Simulation summary

Within LC-ωPBE-D3(BJ)/SMD//B3LYP-D4, the aqueous-phase reaction of HF with SiH(OH)2-SiH3 (Si cluster model) that breaks the Si-Si bond (3 additional explicit water molecules, 1 M etchant, associative mechanism) (remark: this method missed its lab check) is found to have an overall free-energy barrier ΔG‡ (25 °C, largest climb from the reactants or any earlier minimum) of 87.6 kJ mol⁻¹ and a log10 of the per-bond transition state theory rate in s⁻¹ at 25 °C in 1 M etchant of -2.6.
Within ωB97M-V/C-PCM//B3LYP-D4, the aqueous cleavage of the Si-N bond of Si(NHSiH3)(NH2)2-NH2 (a cluster model of silicon nitride) by F⁻ (3 further explicit waters, etchant at 1 mol/L, associative path) (remark: this method missed its lab check; ωB97M-V's Si-N barriers are far below those from measured etch rates) is found to have an overall free-energy barrier ΔG‡ (25 °C, largest climb from the reactants or any earlier minimum) of 71.8 kJ mol⁻¹ and a log10 of the per-bond transition state theory rate in s⁻¹ at 25 °C in 1 M etchant of 0.2.
Within r²SCAN-D4/SMD//B3LYP-D4, Si-Ge bond breaking by H2O in the water-solvated Si(GeH3)(OH)2-GeH3 cluster model of SiGe (+3 explicit H2O, pure H2O, direct, no adduct, not the lowest path found) (remark: this method missed its lab check; ωB97M-V's barriers for Ge and SiGe are far above those from measured etch rates) is found to have an overall free-energy barrier ΔG‡ (25 °C, largest climb from the reactants or any earlier minimum) of 70.3 kJ mol⁻¹.
Si-Ge bond breaking by acid hydrolysis (H3O⁺, aqueous) in the Si(GeH3)(OH)2-GeH3 cluster model of SiGe (associative alternative to the lowest reaction path identified, at 1 M etchant with 3 more explicit waters) was studied in PBE0-D3(BJ)/SMD//B3LYP-D4 (remark: this method missed its lab check; a structure keeps a stray imaginary mode; probably too high, as the hydronium must stay beside the bond; ωB97M-V's barriers for Ge and SiGe are far above those from measured etch rates), where its overall free-energy barrier ΔG‡ (25 °C, largest climb from the reactants or any earlier minimum) equals 129.0 kJ mol⁻¹.
Within PBE0-D3(BJ)/SMD//B3LYP-D4, the aqueous cleavage of the Si-O bond of Si(OH)F2-OSi(OH)3 (a cluster model of SiO2) by OH⁻ (3 further explicit waters, etchant at 1 mol/L, associative path) (remark: this method missed its lab check) is found to have an overall free-energy barrier ΔG‡ (25 °C, largest climb from the reactants or any earlier minimum) of 53.0 kJ mol⁻¹ and a log10 of the per-bond transition state theory rate in s⁻¹ at 25 °C in 1 M etchant of 3.5.
the aqueous cleavage of the Si-N bond of Si(OH)3-NHBH2 (a cluster model of SiBN) by HF with H3O⁺ (3 further explicit waters, etchant at 1 mol/L, its parts already together, associative path) was studied in PBE0-D3(BJ)/SMD//B3LYP-D4 (remark: this method missed its lab check; ωB97M-V's Si-N barriers are far below those from measured etch rates), where its overall free-energy barrier ΔG‡ (25 °C, largest climb from the reactants or any earlier minimum) equals 64.4 kJ mol⁻¹ and its log10 of the Eyring rate constant per bond (s⁻¹) at 25 °C and 1 M preassociated etchant equals 1.5.
Within PBE0-D3(BJ)/SMD//B3LYP-D4, H2PO4⁻ attack on a Ge(OH)3-OGe(OH)3 cluster representing GeO2 with Ge–O bond rupture in aqueous medium (associative alternative to the lowest reaction path identified, at 1 M etchant with 3 more explicit waters) (remark: this method missed its lab check) is found to have an overall free-energy barrier ΔG‡ (25 °C, largest climb from the reactants or any earlier minimum) of 47.2 kJ mol⁻¹.
Within r²SCAN-D4/SMD//B3LYP-D4, the aqueous cleavage of the Si-N bond of Si(OH)3-N(SiH3)2 (a cluster model of silicon nitride) by H2F3⁻ (3 further explicit waters, etchant at 1 mol/L, associative path) (remark: this method missed its lab check; ωB97M-V's Si-N barriers are far below those from measured etch rates) is found to have an overall free-energy barrier ΔG‡ (25 °C, largest climb from the reactants or any earlier minimum) of 49.5 kJ mol⁻¹ and a log10 of the per-bond transition state theory rate in s⁻¹ at 25 °C in 1 M etchant of 4.1.
the aqueous etch step in which acetic acid breaks the Si-O bond of the SiO2 model cluster Si(OH)3-OSiH3 (associative alternative to the lowest reaction path identified, at 1 M etchant with 3 more explicit waters) was studied in LC-ωPBE-D3(BJ)/SMD//B3LYP-D4 (remark: this method missed its lab check), where its overall free-energy barrier ΔG‡ (25 °C, largest climb from the reactants or any earlier minimum) equals 85.7 kJ mol⁻¹.
Within ωB97M-V/SMD//B3LYP-D4, the H3PO4-promoted aqueous-phase hydrolysis of the Si-O linkage in the Si(OSiH3)2(OH)-OSiH3 cluster representing SiO2 (associative alternative to the lowest reaction path identified, at 1 M etchant with 3 more explicit waters) (remark: this method missed its lab check) is found to have an overall free-energy barrier ΔG‡ (25 °C, largest climb from the reactants or any earlier minimum) of 92.0 kJ mol⁻¹.
Within ωB97M-V/SMD//B3LYP-D4, Sn–O bond cleavage in Sn(OH)3-OSn(OH)3 (a cluster model of SnO2) by F⁻ in aqueous solution (explicit solvation by 4 extra H2O, etchant conc. 1 M, alternate mechanism to the lowest found, via initial addition of the new ligand to the metal) (remark: this method missed its lab check; the metal has fewer neighbors than in many solids, so may react far more easily than its film; the metal may hold too few waters; ωB97M-V's barriers on metals are below measured ones; forms with a further bridge, which can be much lower, were left out) is found to have an overall free-energy barrier ΔG‡ (25 °C, largest climb from the reactants or any earlier minimum) of 54.2 kJ mol⁻¹.
the aqueous cleavage of the Si-Ge bond of Si(OSiH3)3-GeH3 (a cluster model of SiGe under its native oxide) by HF (3 additional explicit water molecules, 1 M etchant, associative mechanism) was studied in ωB97M-V/C-PCM//B3LYP-D4 (remark: this method missed its lab check; ωB97M-V's barriers for Ge and SiGe are far above those from measured etch rates), where its overall free-energy barrier ΔG‡ (25 °C, largest climb from the reactants or any earlier minimum) equals 92.6 kJ mol⁻¹ and its log10 of the per-bond transition state theory rate in s⁻¹ at 25 °C in 1 M etchant equals -3.4.
HF2⁻ attack on a Si(OH)3-OSi(OH)3 cluster representing SiO2 with Si–O bond rupture in aqueous medium (6 additional explicit water molecules, 1 M etchant, associative mechanism) was studied in ωB97M-V/SMD//B3LYP-D4 (remark: this method missed its lab check), where its overall free-energy barrier ΔG‡ (25 °C, largest climb from the reactants or any earlier minimum) equals 45.0 kJ mol⁻¹, its log10 of the per-bond transition state theory rate in s⁻¹ at 25 °C in 1 M etchant equals 4.9 and its dilute-limit log k at 25 °C (k = second-order Eyring rate constant per bond in M⁻¹ s⁻¹) equals 4.9.
Within LC-ωPBE-D3(BJ)/SMD//B3LYP-D4, aqueous Si-N acid hydrolysis of Si(NHSiH3)2(OH)-NHSiH3 (SiN cluster model) with H3O⁺ (3 additional explicit water molecules, 1 M etchant, associative mechanism) (remark: this method missed its lab check; ωB97M-V's Si-N barriers are far below those from measured etch rates) is found to have an overall free-energy barrier ΔG‡ (25 °C, largest climb from the reactants or any earlier minimum) of 53.3 kJ mol⁻¹ and a log10 of the per-bond transition state theory rate in s⁻¹ at 25 °C in 1 M etchant of 3.4.
Si–N bond cleavage by HF together with H3O⁺ in the silicon nitride cluster model Si(OH)2F-NHSiH3 in aqueous solution (microsolvated by 3 additional H2O, c(preassociated etchant) = 1 mol/L, associative path) was studied in ωB97M-V/C-PCM//B3LYP-D4 (remark: this method missed its lab check; ωB97M-V's Si-N barriers are far below those from measured etch rates), where its overall free-energy barrier ΔG‡ (25 °C, largest climb from the reactants or any earlier minimum) equals 35.8 kJ mol⁻¹ and its log10 of the Eyring rate constant per bond (s⁻¹) at 25 °C and 1 M preassociated etchant equals 6.5.
Within ωB97M-V/C-PCM//B3LYP-D4, HF attack on a GeH2(OH)-SnH3 cluster representing GeSn with Ge–Sn bond rupture in aqueous medium (associative alternative to the lowest reaction path identified, at 1 M etchant with 3 more explicit waters) (remark: this method missed its lab check; rough, as a constrained structure stands in for a saddle) is found to have an overall free-energy barrier ΔG‡ (25 °C, largest climb from the reactants or any earlier minimum) of 127.5 kJ mol⁻¹.
the breaking of the Si-N bond by HF2⁻(aq) in SiN_x modeled as the cluster Si(NH2)2(OH)-N(SiH3)2 (3 additional explicit water molecules, 1 M etchant, associative mechanism) was studied in LC-ωPBE-D3(BJ)/SMD//B3LYP-D4 (remark: this method missed its lab check; probably overstates the barrier, as another protonated group would leave first; ωB97M-V's Si-N barriers are far below those from measured etch rates), where its overall free-energy barrier ΔG‡ (25 °C, largest climb from the reactants or any earlier minimum) equals 59.9 kJ mol⁻¹ and its log10 of the per-bond transition state theory rate in s⁻¹ at 25 °C in 1 M etchant equals 2.3.
Si–Ge bond cleavage in SiF3-GeH3 (a cluster model of SiGe) by F⁻ in aqueous solution (associative alternative to the lowest reaction path identified, at 1 M etchant with 3 more explicit waters) was studied in DLPNO-CCSD(T)/CBS//B3LYP-D4 plus ωB97M-V/SMD solvation (remark: this method missed its lab check; rough, as a constrained structure stands in for a saddle; ωB97M-V's barriers for Ge and SiGe are far above those from measured etch rates), where its overall free-energy barrier ΔG‡ (25 °C, largest climb from the reactants or any earlier minimum) equals 68.3 kJ mol⁻¹.
the aqueous cleavage of the Si-O bond of Si(OH)2-O in the ring Si(OH)2O(SiH2O) (a cluster model of strained SiO2) by water (helped by H3PO4) (3 additional explicit water molecules, 1 M etchant, associative mechanism) was studied in PBE0-D3(BJ)/SMD//B3LYP-D4 (remark: this method missed its lab check), where its overall free-energy barrier ΔG‡ (25 °C, largest climb from the reactants or any earlier minimum) equals 34.5 kJ mol⁻¹ and its log10 of the per-bond transition state theory rate in s⁻¹ at 25 °C in 1 M etchant equals 6.8.
Ge–H bond cleavage in Ge(OH)3-H by OH⁻ in aqueous solution (associative alternative to the lowest reaction path identified, at 1 M etchant with 3 more explicit waters) was studied in ωB97M-V/C-PCM//B3LYP-D4 (remark: this method missed its lab check; ωB97M-V's barriers for Ge and SiGe are far above those from measured etch rates), where its overall free-energy barrier ΔG‡ (25 °C, largest climb from the reactants or any earlier minimum) equals 99.0 kJ mol⁻¹.
Within ωB97M-V/SMD//B3LYP-D4, the aqueous cleavage of the Si-N bond of Si(NH2)2(OH)-NHSiH3 (a cluster model of silicon nitride) by H2O2 (keeping its O-O bond) (associative alternative to the lowest reaction path identified, at 1 M etchant with 3 more explicit waters) (remark: this method missed its lab check; ωB97M-V's Si-N barriers are far below those from measured etch rates) is found to have an overall free-energy barrier ΔG‡ (25 °C, largest climb from the reactants or any earlier minimum) of 70.5 kJ mol⁻¹.
Within ωB97M-V/SMD//B3LYP-D4, the aqueous cleavage of the Si-N bond of Si(NH2)2F-NHSiH3 (a cluster model of silicon nitride) by HF (1 further explicit water, etchant at 1 mol/L, an alternative to the lowest path found, associative path) (remark: this method missed its lab check; ωB97M-V's Si-N barriers are far below those from measured etch rates) is found to have an overall free-energy barrier ΔG‡ (25 °C, largest climb from the reactants or any earlier minimum) of 98.2 kJ mol⁻¹.
the aqueous cleavage of the B-O bond of [B(OH)F2-OSiH3]⁻ (a cluster model of borosilicate glass) by HF (3 extra explicit H2O, [etchant] = 1 M, dissociative mechanism) was studied in PBE0-D3(BJ)/SMD//B3LYP-D4 (remark: this method missed its lab check; rough, as its top isn't a saddle), where its overall free-energy barrier ΔG‡ (25 °C, largest climb from the reactants or any earlier minimum) equals 71.1 kJ mol⁻¹ and its log10 of the per-bond transition state theory rate in s⁻¹ at 25 °C in 1 M etchant equals 0.3.
Within LC-ωPBE-D3(BJ)/SMD//B3LYP-D4, the aqueous cleavage of the Ga-O bond of Ga(OH)2(H2O)-OGa(OH)2(H2O) (a cluster model of Ga2O3) by H3PO4 (3 further explicit waters, etchant at 1 mol/L, a path on which the metal first binds the new group) (remark: this method missed its lab check; the metal has fewer neighbors than in many solids, so may react far more easily than its film; the metal may hold too few waters; ωB97M-V's barriers on metals are below measured ones; forms with a further bridge, which can be much lower, were left out) is found to have an overall free-energy barrier ΔG‡ (25 °C, largest climb from the reactants or any earlier minimum) of 30.1 kJ mol⁻¹ and a log10 of the per-bond transition state theory rate in s⁻¹ at 25 °C in 1 M etchant of 7.5.
Within LC-ωPBE-D3(BJ)/SMD//B3LYP-D4, the aqueous cleavage of the Ge-O bond of Ge(OH)3-OGeH3 (a cluster model of GeO2) by F⁻ (3 further explicit waters, etchant at 1 mol/L, associative path) (remark: this method missed its lab check) is found to have an overall free-energy barrier ΔG‡ (25 °C, largest climb from the reactants or any earlier minimum) of 80.0 kJ mol⁻¹ and a log10 of the per-bond transition state theory rate in s⁻¹ at 25 °C in 1 M etchant of -1.2.
Within LC-ωPBE-D3(BJ)/SMD//B3LYP-D4, OH⁻ attack on a Ga(OH)2(H2O)-AsH2 cluster representing GaAs with Ga–As bond rupture in aqueous medium (3 further explicit waters, etchant at 1 mol/L, an alternative to the lowest path found, hydrolysis) (remark: this method missed its lab check; the metal has fewer neighbors than in many solids, so may react far more easily than its film; the metal may hold too few waters; ωB97M-V's barriers on metals are below measured ones) is found to have an overall free-energy barrier ΔG‡ (25 °C, largest climb from the reactants or any earlier minimum) of 101.1 kJ mol⁻¹.
Within LC-ωPBE-D3(BJ)/SMD//B3LYP-D4, the aqueous cleavage of the In-O bond of In(OH)2(H2O)-OZn(OH)(H2O)2 (a cluster model of an oxide of In, Ga, Zn or Sn, such as IGZO or ITO) by OH⁻ (3 further explicit waters, etchant at 1 mol/L, hydrolysis) (remark: this method missed its lab check; the metal has fewer neighbors than in many solids, so may react far more easily than its film; the metal may hold too few waters; ωB97M-V's barriers on metals are below measured ones; forms with a further bridge, which can be much lower, were left out) is found to have an overall free-energy barrier ΔG‡ (25 °C, largest climb from the reactants or any earlier minimum) of 36.8 kJ mol⁻¹ and a log10 of the per-bond transition state theory rate in s⁻¹ at 25 °C in 1 M etchant of 6.3.
H3PO4 attack on a Si(OSiH3)2F-OSiH3 cluster representing SiO2 with Si–O bond rupture in aqueous medium (associative alternative to the lowest reaction path identified, at 1 M etchant with 3 more explicit waters) was studied in LC-ωPBE-D3(BJ)/SMD//B3LYP-D4 (remark: this method missed its lab check), where its overall free-energy barrier ΔG‡ (25 °C, largest climb from the reactants or any earlier minimum) equals 60.2 kJ mol⁻¹.
water-induced Ge–Ge bond scission in the GeH(GeH3)(OH)-GeH3 cluster model of germanium in aqueous solution (+3 explicit H2O, pure H2O, direct, no adduct, not the lowest path found) was studied in LC-ωPBE-D3(BJ)/SMD//B3LYP-D4 (remark: this method missed its lab check; the vibrations don't confirm a saddle; ωB97M-V's barriers for Ge and SiGe are far above those from measured etch rates), where its overall free-energy barrier ΔG‡ (25 °C, largest climb from the reactants or any earlier minimum) equals 155.8 kJ mol⁻¹.
Within DLPNO-CCSD(T)/CBS//B3LYP-D4 plus ωB97M-V/SMD solvation, the aqueous cleavage of the Si-H bond of SiH(SiH3)2-H (a cluster model of silicon) by F⁻ (2 further explicit waters, etchant at 1 mol/L, associative path) (remark: this method missed its lab check) is found to have an overall free-energy barrier ΔG‡ (25 °C, largest climb from the reactants or any earlier minimum) of 118.6 kJ mol⁻¹ and a log10 of the per-bond transition state theory rate in s⁻¹ at 25 °C in 1 M etchant of -8.0.
HBr attack on a Ga(OH)2(H2O)-PH2 cluster representing GaP with Ga–P bond rupture in aqueous medium (1 M pre-complexed etchant, +3 explicit H2O, new metal-ligand bond forms first) was studied in PBE0-D3(BJ)/SMD//B3LYP-D4 (remark: this method missed its lab check; the metal has fewer neighbors than in many solids, so may react far more easily than its film; the metal may hold too few waters; ωB97M-V's barriers on metals are below measured ones), where its overall free-energy barrier ΔG‡ (25 °C, largest climb from the reactants or any earlier minimum) equals 60.7 kJ mol⁻¹ and its log10 of the Eyring rate constant per bond (s⁻¹) at 25 °C and 1 M preassociated etchant equals 2.2.
OH⁻ attack on Si(SiH3)(OH)2-H (a cluster representing silicon) with Si–H cleavage in water (3 additional explicit water molecules, 1 M etchant, associative mechanism) was studied in DLPNO-CCSD(T)/CBS//B3LYP-D4 plus ωB97M-V/SMD solvation (remark: this method missed its lab check), where its overall free-energy barrier ΔG‡ (25 °C, largest climb from the reactants or any earlier minimum) equals 47.4 kJ mol⁻¹ and its log10 of the per-bond transition state theory rate in s⁻¹ at 25 °C in 1 M etchant equals 4.5.